Simulation summary

Calculations on magnesium vanadium oxide (Mg8V5O16) [C2/m] with DFT-HSE06 yield a calculated direct gap E_g^dir of 1.08 eV.

Calculations on potassium lanthanum niobium oxide (KLa2NbO6) [P2_1/c] with DFT-HSE06 yield a calculated direct gap E_g^dir of 5.27 eV, a calculated energy gap including spin-orbit interaction of 5.24 eV, a calculated density of 5.32 g cm⁻³ and an energy relative to competing phases of 84 meV per atom.

With DFT-HSE06, we obtain for AgCdInS3 [C2221] a calculated direct gap E_g^dir of 1.64 eV, a calculated density of 4.77 g cm⁻³ and an energy relative to competing phases of 3 meV per atom.

With DFT-HSE06, we obtain for 3R-copper indium oxide a calculated direct gap E_g^dir of 2.65 eV, a calculated energy gap including spin-orbit interaction of 1.70 eV, a calculated density of 6.37 g cm⁻³ and an energy relative to competing phases of -9 meV per atom.